Computed values

According to r2SCAN, hexagonal PtNiCo4 (P6/mmm) has an E_f of 0.0 eV atom⁻¹.